Simulation summary

DFT (r2SCAN) predicts that N6NpPa5 [No. 12] has a magnitude of the Np spin magnetic moment with spin-orbit coupling of 2.66 μ_B.
DFT (r2SCAN) predicts that AsCHfNb [No. 187] has an ε′(633 nm) of -0.85 and an imaginary part of the dielectric function at 633 nm of 20.
DFT (r2SCAN) predicts that Ru6V5Zn [No. 71] has a mean atoms-in-molecules (AIM) charge on V of 1.14 e, a mean atoms-in-molecules (AIM) charge on Ru of -0.99 e and a mean atoms-in-molecules (AIM) charge on Zn of 0.23 e.
DFT (r2SCAN) gives the 121Sb Mössbauer spectrum of Ir3La3Sb4 [No. 220] a δIS (Sb, rel. to InSb) of 0.56 mm/s, a quadrupolar coupling constant at the Sb nucleus of 3.52 mm/s, an EFG tensor eigenvalue Vzz for Sb of -8.03 ×10²¹ V/m² and an electric field gradient asymmetry η at the antimony nucleus of 0.00.
DFT (r2SCAN) predicts that NiPd3Zn2 [No. 65] has a largest sphere-integrated spin magnetic moment of 0.76 μ_B.
DFT (r2SCAN) predicts that AlAsTe [No. 198] has a 11 component of the elastic stiffness tensor in Voigt notation of 105 GPa, a 12 component of the elastic stiffness tensor in Voigt notation of 49.4 GPa and a 44 component of the elastic stiffness tensor in Voigt notation of 56.2 GPa.
DFT (r2SCAN) gives NbTa3Zn8 [No. 156] a plasma frequency ωp of 2.58 eV, a vF,rms of 3.34 ×10⁵ m/s, a ρ·λ of 28.8 ×10⁻¹⁶ Ω m², a plasma frequency along the direction where it is lowest of 2.39 eV, a largest principal value of ωp of 2.91 eV and a ρ0λ along the best axis of 22.9 ×10⁻¹⁶ Ω m².
DFT (r2SCAN) gives CsK(BH4)2 [R-3m] a theoretical smallest direct gap of 6.36 eV.
DFT (r2SCAN) predicts that H6SiSr [No. 166] has a mean atoms-in-molecules (AIM) charge on Sr of 1.55 e, a mean atoms-in-molecules (AIM) charge on Si of 2.82 e and a mean atoms-in-molecules (AIM) charge on H of -0.73 e.
r2SCAN+U predicts that A-site-ordered perovskite Cu3EuMn4O12 has a 11 component of the elastic stiffness tensor in Voigt notation of 348 GPa, a 12 component of the elastic stiffness tensor in Voigt notation of 147 GPa and a 44 component of the elastic stiffness tensor in Voigt notation of 103 GPa.
DFT (r2SCAN) gives Cu5U [No. 216] a density of states at the Fermi level of 0.63 per eV per atom.
DFT (r2SCAN) gives Ba3C8O16Sr [No. 1] a K/μ of 3.13, a P-wave velocity VP of 4.27 km s⁻¹, a S-wave velocity VS of 2.02 km s⁻¹, an average sound velocity of 2.28 km s⁻¹, a Debye temp. of 277 K and a theoretical minimum κL of 0.77 W/mK.
DFT (r2SCAN) gives Mg7Pt2Au2 [Imm2] an ε′(633 nm) of -14 and an imaginary part of the dielectric function at 633 nm of 12.
r2SCAN+rVV10 predicts that copper antimony diselenide [No. 6] has an interband imaginary permittivity ε″ at 0.5 eV of 11, an interband imaginary permittivity ε″ at 0.75 eV of 11, an interband imaginary permittivity ε″ at 1 eV of 13, an interband imaginary permittivity ε″ at 1.25 eV of 14, an interband imaginary permittivity ε″ at 1.5 eV of 14 and an interband imaginary permittivity ε″ at 2 eV of 13.
DFT (r2SCAN) predicts that Zn3BeO4 [I-42m] has a hole effective mass mh* in the (001) plane of 1.7 m0 and a hole effective mass along c of 1.6 m0.
DFT (r2SCAN) predicts that Cr2Si2U [No. 139] has a mean atoms-in-molecules (AIM) charge on U of 1.45 e, a mean atoms-in-molecules (AIM) charge on Cr of 0.43 e and a mean atoms-in-molecules (AIM) charge on Si of -1.15 e.
DFT (r2SCAN) predicts that Pt5RuSc6 [No. 65] has a density of states at the Fermi level of 0.54 per eV per atom.
DFT (r2SCAN) gives In3La2Ni4 [No. 64] an interband imaginary permittivity ε″ at 0.5 eV of 79, an interband imaginary permittivity ε″ at 0.75 eV of 45, an interband imaginary permittivity ε″ at 1 eV of 30, an interband imaginary permittivity ε″ at 1.25 eV of 24, an interband imaginary permittivity ε″ at 1.5 eV of 20 and an interband imaginary permittivity ε″ at 2 eV of 17.
r2SCAN+rVV10 gives the 119Sn Mössbauer spectrum of K2PuSnTe4 [No. 10] a Sn isomer shift δ (vs. CaSnO3 or SnO2) of 3.00 mm/s, a quadrupole splitting (QS) at the Sn site of -0.19 mm/s, an EFG tensor eigenvalue Vzz for Sn of 2.25 ×10²¹ V/m² and an electric field gradient asymmetry η at the tin nucleus of 0.04.
r2SCAN shifted to the HSE06 gap + SOC gives Ba4BiAsI2 [P2/m] a theoretical absorption onset energy minus bandgap of 0.17 eV, an optical absorption edge at 10 μm⁻¹ (direct transitions only) of 2.06 eV, an α at 589 nm (direct transitions only) of 11 per μm and a η_max of an ideal 0.5 μm thick solar cell (direct transitions only) of 27.6 %.
DFT (r2SCAN) predicts that Ir5NiSc6 [No. 65] has a DOS at EF with SOC of 0.29 per eV per atom and a binding energy per atom relative to free atoms (SOC included) of 6.05 eV per atom.
r2SCAN+rVV10 predicts that C12H24Si3 [No. 43] has a pressure derivative of the band gap of -103 meV/GPa, a theoretical volume deformation potential of the band gap aV of 0.87 eV, a theoretical volume deformation potential of the minimum direct band gap of 0.78 eV and a bulk modulus of elasticity of 8.4 GPa.
DFT (r2SCAN) gives Ag2F8Zr [No. 164] an Ag 4d PDOS per atom integrated over occupied states of 9.3, an Ag 4d-band center vs. VBM (occupied states) of -1.83 eV, a Zr 4d PDOS per atom integrated over occupied states of 1.5, a Zr 4d-band center vs. VBM (occupied states) of -3.68 eV, a F 2p PDOS per atom integrated over occupied states of 5.6 and a F 2p-band center vs. VBM (occupied states) of -2.60 eV.
r2SCAN+rVV10 shifted to the HSE06 gap gives RbS2SeSn [No. 2] a refractive index n (λ → ∞) of 2.33, a high-frequency relative permittivity of 5.41, a n(589 nm) of 2.51, a long-wavelength birefringence of 0.251, an optical birefringence at 589 nm of 0.323 and an optical absorption edge at 1 μm⁻¹ (direct transitions only) of 2.54 eV.
DFT (r2SCAN) predicts that HfMo4Zr [No. 216] has an unscreened intraband plasma energy of 5.10 eV, a ħω of the lowest plasmon of 19.90 eV, a solar absorptance at zero transmittance of 36 %, a VLT (10 nm film) of 10 % and a mean ε2 over 800–2500 nm (interband only, no Drude term) of 37.
DFT (r2SCAN) gives Co2InNp2 [No. 127] an interband imaginary permittivity ε″ at 3 eV of 15 and an interband imaginary permittivity ε″ at 5 eV of 11.
DFT (r2SCAN) gives O5PaRbV [No. 15] a valence band effective density of states Nv at 300 K of 4.3e+20 per cm³, a valence-band separation Ev1 − Ev2 within the VBM spin channel of 0.00 eV and an energy separation between the spin-up and spin-down valence-band maxima of 2.91 eV.
r2SCAN+rVV10 gives C30H35N3O4 [No. 1] a mh* (5° from b) of 17 m0 and a valence-band hole effective mass at an angle of 3° to a of 49 m0.
DFT (r2SCAN) predicts that B8CaH4O15 [No. 4] has a H 1s PDOS per atom integrated over occupied states of 0.4, a H 1s-band center vs. VBM (occupied states) of -6.66 eV, a B 2p PDOS per atom integrated over occupied states of 1.1, a B 2p-band center vs. VBM (occupied states) of -5.10 eV, an O 2p PDOS per atom integrated over occupied states of 4.9 and an O 2p-band center vs. VBM (occupied states) of -3.26 eV.
r2SCAN+U predicts that Br2Ce2I3 [No. 12] has a magnetic moment at the Ce site of 1.38 μ_B.
DFT (r2SCAN) predicts that CuRu4Sc5 [No. 123] has a spectral position of the reflectivity minimum of 650 nm and a R_min at the reflectivity dip of 39 %.
DFT (r2SCAN) gives LaY4S6 [Cmcm] a product of resistivity and electron mean free path along the least favourable axis of 129 ×10⁻¹⁶ Ω m².